compound & case & functional & result \\
\hline
transition state of the gas-phase protolysis SiCl(CH3)3 + CH3C(O)OH → SiCl(CH3)2(OC(CH3)(O)) + CH4 & singlet path & ωB97X-D3(BJ) & breaking Si–C bond length 2.11 Å; Si–C Mayer BO (bond being broken) 0.68; breaking H–O bond length 1.33 Å; H–O Mayer BO (bond being broken) 0.37; incipient Si–O bond distance 1.94 Å; Mayer bond order (MBO) of the Si–O bond being formed 0.68 \\
second transition state in the aqueous cleavage of the Si-C bond of SiF3-CH2CH2SiH3 (a cluster model of SiC or SiCO) by HF & 3 further explicit waters, etchant at 1 mol/L, associative path; at this point: Si-O forms, Si-C breaks and 2 H transfers & B3LYP-D4/C-PCM & Si–C(leaving group) distance 2.052 Å; absolute value of the imaginary frequency 1156 cm⁻¹; Si···O distance for the bond being formed 2.970 Å; angle of the bond being formed to the leaving-group bond 60 ° \\